First-principles data

1. AgK5P2 (space group P63/mmc): r2SCAN+rVV10 average volume of potassium atoms by Bader partitioning 24.9 Å^3, average volume of silver atoms by Bader partitioning 33.2 Å^3, average volume of phosphorus atoms by Bader partitioning 48.7 Å^3
2. AuCu4Er (space group F-43m): r2SCAN average volume of erbium atoms by Bader partitioning 14.1 Å^3, average volume of copper atoms by Bader partitioning 12.8 Å^3, average volume of gold atoms by Bader partitioning 21.3 Å^3
3. GaCu2Li4Ge (space group P-4m2): r2SCAN average volume of lithium atoms by Bader partitioning 3.4 Å^3, average volume of copper atoms by Bader partitioning 20.0 Å^3, average volume of gallium atoms by Bader partitioning 24.4 Å^3, average volume of germanium atoms by Bader partitioning 26.4 Å^3
4. MoAlSi (space group P3212): r2SCAN average volume of molybdenum atoms by Bader partitioning 18.9 Å^3, average volume of aluminum atoms by Bader partitioning 6.5 Å^3, average volume of silicon atoms by Bader partitioning 17.1 Å^3
5. U2NiRbS4 (space group Cmcm): r2SCAN average volume of rubidium atoms by Bader partitioning 24.9 Å^3, average volume of nickel atoms by Bader partitioning 13.3 Å^3, average volume of uranium atoms by Bader partitioning 20.7 Å^3, average volume of sulfur atoms by Bader partitioning 26.6 Å^3
6. AuFe2MnN (space group P4/mmm): r2SCAN average volume of manganese atoms by Bader partitioning 9.8 Å^3, average volume of iron atoms by Bader partitioning 10.2 Å^3, average volume of gold atoms by Bader partitioning 21.1 Å^3, average volume of nitrogen atoms by Bader partitioning 9.2 Å^3
7. NiCuSe2 (space group P-1): r2SCAN average volume of copper atoms by Bader partitioning 13.6 Å^3, average volume of nickel atoms by Bader partitioning 11.6 Å^3, average volume of selenium atoms by Bader partitioning 23.3 Å^3
8. BiAgK2 (space group Cmcm): r2SCAN+rVV10 average volume of potassium atoms by Bader partitioning 24.6 Å^3, average volume of silver atoms by Bader partitioning 35.5 Å^3, average volume of bismuth atoms by Bader partitioning 54.2 Å^3
9. Co3P6O20 (space group C2221): r2SCAN+U average volume of cobalt atoms by Bader partitioning 8.1 Å^3, average volume of phosphorus atoms by Bader partitioning 2.9 Å^3, average volume of oxygen atoms by Bader partitioning 16.4 Å^3
10. Cu5Pt2La4 (space group P2/m): r2SCAN average volume of lanthanum atoms by Bader partitioning 22.8 Å^3, average volume of platinum atoms by Bader partitioning 25.1 Å^3, average volume of copper atoms by Bader partitioning 21.1 Å^3
11. Sn2RhCa (space group Cmcm): r2SCAN average volume of calcium atoms by Bader partitioning 14.1 Å^3, average volume of rhodium atoms by Bader partitioning 23.2 Å^3, average volume of tin atoms by Bader partitioning 25.8 Å^3
12. C14H12Br4 (space group P-1): r2SCAN+rVV10 average volume of carbon atoms by Bader partitioning 9.9 Å^3, average volume of hydrogen atoms by Bader partitioning 6.1 Å^3, average volume of bromine atoms by Bader partitioning 35.8 Å^3
13. PdTi3C (space group Imma): r2SCAN average volume of titanium atoms by Bader partitioning 10.3 Å^3, average volume of palladium atoms by Bader partitioning 26.6 Å^3, average volume of carbon atoms by Bader partitioning 13.7 Å^3
14. Zn9Mg2Y (space group R-3m): r2SCAN average volume of yttrium atoms by Bader partitioning 16.4 Å^3, average volume of magnesium atoms by Bader partitioning 6.7 Å^3, average volume of zinc atoms by Bader partitioning 18.4 Å^3
15. Y2Zn2Ga (space group Cmmm): r2SCAN average volume of yttrium atoms by Bader partitioning 17.0 Å^3, average volume of zinc atoms by Bader partitioning 21.1 Å^3, average volume of gallium atoms by Bader partitioning 28.7 Å^3
16. Al6Zn2Ag (space group C2/c): r2SCAN average volume of silver atoms by Bader partitioning 23.6 Å^3, average volume of zinc atoms by Bader partitioning 17.4 Å^3, average volume of aluminum atoms by Bader partitioning 14.7 Å^3
17. PtMn4Ti5 (space group P4/mmm): r2SCAN average volume of titanium atoms by Bader partitioning 10.1 Å^3, average volume of manganese atoms by Bader partitioning 16.8 Å^3, average volume of platinum atoms by Bader partitioning 21.3 Å^3
18. GdFrTe2 (space group R-3m): r2SCAN+rVV10 average volume of francium atoms by Bader partitioning 44.2 Å^3, average volume of gadolinium atoms by Bader partitioning 19.2 Å^3, average volume of tellurium atoms by Bader partitioning 49.1 Å^3
19. MnNiTe2 (space group P21/c): r2SCAN+rVV10 average volume of nickel atoms by Bader partitioning 12.9 Å^3, average volume of manganese atoms by Bader partitioning 12.1 Å^3, average volume of tellurium atoms by Bader partitioning 32.6 Å^3
20. Ce3CmZr4O14 (space group R-3m): r2SCAN+U average volume of cerium atoms by Bader partitioning 17.6 Å^3, average Bader volume of Cm 17.3 Å^3, average volume of zirconium atoms by Bader partitioning 10.1 Å^3, average volume of oxygen atoms by Bader partitioning 14.2 Å^3
21. Ag9Mg3Y2 (space group C222): r2SCAN average volume of yttrium atoms by Bader partitioning 16.9 Å^3, average volume of magnesium atoms by Bader partitioning 6.5 Å^3, average volume of silver atoms by Bader partitioning 24.5 Å^3
22. Cu3(PF6)F6 (space group Im-3m): r2SCAN average volume of copper atoms by Bader partitioning 8.1 Å^3, average volume of phosphorus atoms by Bader partitioning 2.1 Å^3, average volume of fluorine atoms by Bader partitioning 14.2 Å^3
23. MgTlLiF6 (space group P42nm): r2SCAN average volume of lithium atoms by Bader partitioning 3.1 Å^3, average volume of thallium atoms by Bader partitioning 14.8 Å^3, average volume of magnesium atoms by Bader partitioning 4.5 Å^3, average volume of fluorine atoms by Bader partitioning 14.6 Å^3
24. Al7Cu2Mg3 (space group R-3m): r2SCAN average volume of magnesium atoms by Bader partitioning 7.0 Å^3, average volume of copper atoms by Bader partitioning 26.1 Å^3, average volume of aluminum atoms by Bader partitioning 18.9 Å^3